amorphous In-Ga oxide (In:Ga = 3:1), O atom (bonded to 2 In and 1 Ga; 3.59 Å from the defect) at an O vacancy with one H 2.3 Å away (charge -1; as H on metal; the missing O was bonded to 3 In; the metals nearest to the vacant site are In at 1.3 Å, In at 2.0 Å, In at 2.5 Å, In at 3.7 Å and In at 3.8 Å)
functional: LAK on r2SCAN geometries
remark: such values missed their lab check; a learned potential made the glass; the structure isn't a minimum in HSE06; it may ionize in a larger cell; metals trap two of the electrons, and in HSE06 such forms are almost never as stable as charge +1
¹⁷O quadrupolar coupling constant C_Q: 5.61 MHz

H/Ru(0001) (1 ML, fcc hollow), C atom (in a molecule with no bond to the surface; bonded to N and 2 C; C-N 1.36 Å, C-C 1.40 to 1.41 Å) of intact adsorbed benzotriazole, adsorbate coverage of 0.99 per nm²
functional: RPBE ΔSCF on r2SCAN+rVV10 geometries
remark: not checked against measurements; a charge-transfer final state, so the main line may lie higher
core-level C 1s binding-energy shift (relative to C bonded to N and 2 C in gaseous benzotriazole, 1.36, 1.39 and 1.41 Å from its heavy neighbours, after adding the adsorbate-free surface's work function): -1.26 eV

amorphous SiO2 presenting 1.4 free OH per nm², reaction Si* + 2 Al(C2H5)3(g) → [2 Al in Si's place, with 2 C2H5 adsorbed]* + Si(C2H5)4(g) at a top Si atom (originally bonded to 4 O), 1.45 nm² surface cell
functional: r2SCAN+rVV10
remark: not checked against measurements; a state may be metastable; another Si also takes a fifth neighbour, which the equation doesn't show; one patch of a glass that a learned potential made; the site is in a strained three-membered ring; the surface is metastable, as it has a lower form
reaction energy ΔE of the surface conversion: -5.49 eV

beta-Ga2O3 [C2/m], C on O's site next to Sn on Ga's site, charge -1, on the O site with 4 Ga at 1.87 to 2.07 Å and the Ga site with 6 O at 1.94 to 2.07 Å, atom: Sn with 1 C at 2.06 Å and 5 O at 2.06 to 2.21 Å, part of the defect
functional: HSE06 ΔSCF on r2SCAN geometries
remark: such values missed their lab check, which had only other elements
Sn 3d XPS chemical shift vs. Sn on the Ga site (q = +1): -1.79 eV

Si(100)-2×1 slab with the dangling bond of every dimer atom saturated by one H, reaction Si-H* + Sn(iPr)(NMe2)3 → Si-Sn(iPr)(NMe2)2* + HNMe2 (ligand exchange on a hydrogen-ended surface), 1.18 nm² supercell
functional: r2SCAN+rVV10
zero-point energy correction to the activation barrier from the adsorbed state: -0.04 eV
ZPE correction to the TS energy (relative to separated reactants): -0.03 eV
zero-point energy correction to the adsorption energy before reaction: 0.00 eV
ΔZPE (separated reactants → separated products): 0.09 eV

one excess W atom in hydrogenated a-SiN at 20 at.% H, q = +2, E_F = E_g/2 above the VBM, average of the lowest-energy sites of all cells
functional: PBEsol on r2SCAN geometries
remark: not checked against measurements; the glass is a bond-switching model; the glass settled further in some cells; this method may prefer other sites
E_sol (ref. bulk W): 4.13 eV
E_sol vs. isolated W atom: -5.02 eV

HiPr-amd adsorbed on Al-terminated Ni2Al3(10-11), HiPr-amd: N,N'-diisopropylacetamidine
functional: r2SCAN+rVV10//rev-vdW-DF2
remark: the same calculation in rev-vdW-DF2 missed its lab check
E_ads (negative if bound): -2.45 eV
energy of formation from CH4(g), NH3(g) and H2(g): 5.15 eV

HfO2 layer on the (001) surface of silicon, O atom (bonded to 3 Hf at 2.02 to 2.07 Å; 3.2 Å from the defect's centre; 3.6 Å into the amorphous HfO2 from the interface) at a Si dangling bond (backed by two Si and one O) with added NH2 (charge 0; 0.4 Å into the amorphous HfO2 from the interface) in a stack
functional: HSE06 hybrid DFT
remark: one small model of the interface
ground-state IAO charge of O: -0.73 e

monoclinic ZrO2 [P21/c], Tc on Zr's site, charge +3
functional: r2SCAN meta-GGA
remark: such values missed their lab check, which had only other elements
initial-state shift in Zr 3d core-electron binding energy (ΔCEBE) from its perfect-crystal value, for a single atom 3.4 Å from the defect center: 0.64 eV
initial-state Zr 3d BE shift vs. pristine bulk (2-atom average, 3.5 Å from defect center, 3rd highest value of 3 site types there): 0.47 eV
initial-state Zr 3d core-level binding energy shift relative to the pristine crystal for an atom 3.5 Å from the defect center (2nd highest value among 3 inequivalent site types at that distance): 0.53 eV
initial-state Zr 3d core-level binding-energy shift relative to the perfect crystal (single atom 3.5 Å from the defect center, highest value among 3 inequivalent sites at that distance): 0.59 eV
initial-state Zr 3d core-level binding-energy shift relative to the perfect crystal (single atom 3.6 Å from the defect center, lower value of the 2 inequivalent sites at that distance): 0.39 eV
initial-state chemical shift of the zirconium 3d binding energy, referenced to the perfect lattice, for the atom with the higher value of 2 distinct kinds lying 3.6 Å from the centre of the defect: 0.49 eV

gas-phase reaction MoH2Cp2 + TiCl4 → MoHCp2Cl + TiHCl3
functional: ωB97X-D3(BJ)
distance between the newly bonded Ti and H atoms in the second product: 1.65 Å
MBO(Ti–H) for the new bond in the second product: 0.97
Hirshfeld atomic charge of Ti in the second reaction product: 0.44 e

Mg replacing Al near the interface of an amorphous Al2O3 layer on amorphous InGaZnO4, 4-coordinated site (all O) in amorphous Al2O3, 0.5 Å away from interface 2
functional: HSE06 hybrid DFT
remark: one site in one model; this method missed its lab check
isotropic 17O hyperfine splitting constant of the atom bearing the most spin density, in the 0 charge state: -71.9 MHz

Sn atom inserted into amorphous W64B20N16, largest-void insertion with ionic relaxation, mean of the per-site values
functional: RPBE on r2SCAN geometries
remark: the same calculation in r2SCAN missed its lab check; a learned potential made the glass; a lower path may be missing; other atoms move most in some hops; single hops understate the barrier to diffusion
lowest single-hop migration barrier: 3.18 eV

isolated Cd atom on a suspended pristine GaSe monolayer
functional: RPBE on r2SCAN+rVV10 geometries
remark: not checked against measurements
out-of-plane migration barrier through the layer from the landing site: 2.48 eV

aqueous cleavage of the Si-O bond of Si(OH)3-OH by water (helped by H2PO4⁻), 3 additional explicit H₂O, etchant at 1 mol L⁻¹, associative reaction path
functional: ωB97M-V/SMD//B3LYP-D4
remark: this method missed its lab check; in ωB97M-V/SMD it lies below a neighboring minimum, so is no barrier from that side
relative Gibbs energy of TS1 (Si-O bond forming and H transfer, 25 °C, separated reactants taken as zero): 57.0 kJ mol⁻¹

gas-phase dissociative electron attachment e⁻ + La(NEtMe)2(OH) → La(NEtMe)2 + OH⁻
functional: PBE0-D3(BJ)//ωB97X-D3(BJ)
remark: not checked against measurements
reaction threshold energy from thermochemistry at 0 K: 3.48 eV

dmap + CH3CH2OH → Hdmap + CH3CH2O, all adsorbed on Cu(111), Hdmap: 1-dimethylamino-2-propanol, dmap: 1-dimethylamino-2-propoxide
functional: harmonic transition-state theory on optB88-vdW//rev-vdW-DF2
remark: the same calculation in rev-vdW-DF2 missed its lab check on barriers
log₁₀(k_1/s⁻¹), forward step, per site with θ = 1 for each adsorbed reactant, T = 200 °C: 10.5
log₁₀(k_1/s⁻¹), forward step, per site with θ = 1 for each adsorbed reactant, T = 300 °C: 10.7
log₁₀(k_1/s⁻¹), forward step, per site with θ = 1 for each adsorbed reactant, T = 400 °C: 10.8
common logarithm of the rate constant of the back reaction in s⁻¹ per site, at 300 °C and unit coverages: 12.1